DFT results

Crystal & System & Method & Remark & Stable charge state q for E$_F$ anywhere in the Si$_{0.5}$Ge$_{0.5}$ band gap [e] \\
\hline
Ge dangling bond (backed by two Si and one Ge) with Sb in place of the Ge near the interface of SiO2 on relaxed Si0.5Ge0.5(001) & 0.9 Å from interface 1 on the Si$_{0.5}$Ge$_{0.5}$ side & DFT (r2SCAN) & one site in one model; shallow levels aren't counted & 0.00 \\
Si dangling bond (backed by one Ge, one O and one Si) with B in place of the Si near the interface of HfO2/SiO2 on Si0.5Ge0.5(001) strained to Si & 0.6 Å into the Si$_{0.5}$Ge$_{0.5}$ from interface 1, its upper (001) face against SiO$_2$ & HISS & one site in one model; shallow levels aren't counted & 0.00 \\
Ge on Si's site near the interface of pseudomorphic Si0.5Ge0.5 on Si(001) & d = 3.4 Å into Si from interface 1, 4 bonded Si neighbours & DFT (r2SCAN) & one site in one model; shallow levels aren't counted & 0.00 \\